r²SCAN run on (0 0 1) Ba16TiOsW6O40 surface (space group Cm) (remark: may be polar) finished: surface energy = 0.56 J m-2
r²SCAN run on Ti2TaO2N (space group Amm2), (011) surface finished: surface energy = 2.41 J m-2
r²SCAN run on K2ZnSi4 (space group P-4m2), (100) surface finished: surface energy = 0.16 J m-2
r2SCAN+U run on (10-12) CuRhO2 surface (space group P63/mmc) finished: surface energy = 1.54 J m-2
r²SCAN run on Ti2GaAl (space group P4/mmm), (211) surface finished: surface energy = 1.93 J m-2
r²SCAN run on (3-1-21) KTiO(OH)3 surface (space group R-3) (remark: perhaps lowered by a distortion) finished: surface energy = 0.31 J m-2
r²SCAN run on (1 1 6) V3Re2Os2Al surface (space group I4/mmm) finished: surface energy = 3.41 J m-2
r²SCAN run on (0 0 1) Pt7Al surface (space group P4/mbm) finished: surface energy = 1.96 J m-2